Calculated properties

tetragonal LaCu2P2 (space group #139) | HSEsol | volume per atom 16.5 Å^3/atom
V2CSn MAX phase | SOGGA11 | volume per atom 14.2 Å^3/atom
n = 3 Ruddlesden–Popper Sr4Ti3O10, (110) biaxial strain, ε = -0.8% | rigid-ion Morse (force field) | volume per atom 12.7 Å^3/atom
orthorhombic Ti6Nb2VZn3 (space group #65), (001) biaxial strain, ε = -1.2% | PBEsol | volume per atom 15.5 Å^3/atom
rhombohedral Bi3SbSe6 (space group #160) | rVV10 | volume per atom 29.5 Å^3/atom
rhombohedral InAsO2 (space group #166) | r²SCAN | volume per atom 14.6 Å^3/atom
triclinic ordered BaGaTa0.5Nb0.5O5 (space group #2), (001) biaxial strain, ε = -1.2% | r²SCAN | volume per atom 14.0 Å^3/atom
MgCdS2 (space group P-4m2), -2.4% biaxial strain in the (001) plane | PET-OMat-S+D3(BJ) (machine-learned potential) | volume per atom 23.3 Å^3/atom